| formula | symmetry | case | theory | remark | result |
|---|---|---|---|---|---|
| clean TiN(100) | - | surface Ti atom (bonded to H and 5 N; level with the adsorbate-free surface's top heavy atom) beside the adsorbed product of the step NH3 → NH2* + H* (NH3 dissociates at a bond to H), θ = 0.86 nm⁻² | RPBE ΔSCF on r2SCAN+rVV10 geometries | its lab check passed, but had no case like this; the program warned about the relaxation's electronic state; its calibration, in a metal, may not carry over; the product may have lower forms | Ti 2p3/2 core-level binding energy (CLBE, Fermi-level reference, aligned to one measured peak) 454.91 eV |
| Si(110) with a single hydrogen atom chemisorbed on each first-layer silicon atom | - | etch step (*Si)(*SiH)Si(OH)2 + H2O(g) + H2O(g) → (*Si)Si(OH)3 + *SiH2 + H2O(g) (H2O breaking the Si-Si chain bond, with a second H2O as the proton's relay; once the site has reacted with 1 H2O), cell area 1.25 nm² | r2SCAN+rVV10 | its k-points omit Γ, so the gap may be too wide | bottom of the slab's unoccupied states relative to vacuum at the end of the step, with any evolved gas removed -2.95 eV |
| H elimination from adsorbed SiH2I2 to adsorbed SiHI2 on Si-terminated PtSi(011) (lattice axes b < a < c) carrying 17.7 Pt/nm² | - | supercell area of 1.58 nm² | harmonic transition-state theory on optB88-vdW//rev-vdW-DF2 | the same calculation in rev-vdW-DF2 missed its lab check on clean surfaces' barriers; a pose with a barely broken bond is lower; an adsorbed state may be short-lived; the saddle is mainly another motion than the bond's breaking | log₁₀(k_−1/s⁻¹), reverse step, per site with θ = 1 for each reacting adsorbate, T = 300 °C 3.7 |
| O adatom on Ru(0001) with 3.1 Me-amd per nm² preadsorbed | - | 1.59 nm² cell, Me-amd: N,N'-dimethylacetamidinate | rev-vdW-DF2 | this method missed its lab check on clean surfaces | E_f (vs. H2O(g), H2(g)) -0.59 eV |
| Os | P63/mmc | freestanding 0.65-nm-thick (0001)-oriented thin film, slab of 3 atomic layers, ordered O adlayer (7.7 atoms/nm²) on the top surface | DFT (r2SCAN) | not checked against measurements | energy of adsorption per oxygen atom from 1/2 O2, negative when bound, neglecting zero-point vibrations -2.46 eV |
| beta-Si3N4 | P63/m | pair made of Hf replacing Si and an interstitial O atom (Hf_Si–O_i), total magnetic moment 1 μB for q = -1 and 0 μB for q = -2, metastable configuration at q = -1 | DD-r2SCAN | one charge is never the lowest (negative U); such values missed their lab check | reorganisation energy λ for q = -1, starting at the q = -2 equilibrium geometry 0.95 eV; Huang–Rhys S of the final charge state -1 after a vertical transition at the geometry of charge state -2 15; effective harmonic phonon energy of the q = -1 potential energy curve in the -1/-2 configuration coordinate diagram 58 meV; reorganisation energy λ for q = -2, starting at the q = -1 equilibrium geometry 1.02 eV; Huang–Rhys S of the final charge state -2 after a vertical transition at the geometry of charge state -1 14; effective harmonic phonon energy of the q = -2 potential energy curve in the -1/-2 configuration coordinate diagram 64 meV |
| NiSi2 | - | A step (close-packed, with a square microfacet) on the (111) surface, fluorite structure, unreconstructed, one layer high | DFT-PBEsol | not checked against measurements; not resolved from the numerical error | inverse-square step repulsion constant A (A/w² contribution to the step energy per length at separation w) -834 meV Å |
| B-O bond-breaking reaction in wet etching of borosilicate glass (modeled as a B(OH)2-OSi(OH)3 cluster) by aqueous HF | - | +1 explicit H2O, [etchant] = 1 M, associative route | DLPNO-CCSD(T)/CBS//B3LYP-D4 plus ωB97M-V/SMD solvation | this method missed its lab check | Δ‡G at 25 °C (greatest increase from the reactants or any preceding local minimum) 75.0 kJ/mol; log10 of the pseudo-first-order Eyring rate constant per bond in s⁻¹ at 25 °C and 1 mol/L etchant -0.3 |
| reconstructed fluorinated monoclinic ZrO2(-111) surface bearing F, after adsorption of 6.0 HF/nm² | - | reaction HF(g) → HF(surface, split or whole), 1.33 nm² supercell | rev-vdW-DF2//r2SCAN+rVV10 | not checked against measurements; a rebuilt layer, which a real surface needn't reach | incremental reaction energy, averaged from 4.5 per nm² up to this coverage -0.99 eV |
| vacancy on the Si site near the SiO2-on-4H-SiC(1-100) interface | - | 5.5 Å past interface 1 into 4H-SiC, position bonded to 4 carbon atoms | HISS | one site in one model; a metastable level in HSE06; the defect moves or rebonds away from this site; the same calculation in HSE06 missed its lab check | ε(+1/-1) − E_VBM, 4H-SiC 2.32 eV |
| monoclinic HfO2 | - | pair made of Nb replacing Hf and Sc replacing Hf (NbHf–ScHf), charge -1, spin 1/2, about C1 symmetry, nucleus: Nb with 7 O at 1.96 to 2.28 Å, part of the defect and with the most spin | r2SCAN on HSE06 geometries | - | integrated spin magnetization in the atom's Voronoi volume 0.752 electrons |
| H loss from SiHCl3* to give SiCl3* and H* on the Si-terminated (10-12) facet of TaSi2 already carrying 7.9 Si adatoms per nm² | - | supercell area of 1.53 nm² | optB88-vdW//rev-vdW-DF2 | not checked against measurements | ΔEr (each adsorbed species calculated separately) -0.05 eV |